DFT results

CsS2SnTe [P1] by PBEsol → enthalpy of formation -0.62 eV per atom